Computed values

tetragonal SrPd2GaSb (space group No. 129) | r2SCAN | hyperbolic spectral bandwidth Δ(ħω): 0.00 eV | mean imaginary part of the interband dielectric function from 800 to 2500 nm: 32